Calculated properties

| formula | space group | method | conduction-band effective mass [mₑ] |
|---|---|---|---|
| MgCdZn2S4 | P3m1 | DFT (LDA) | 0.18 |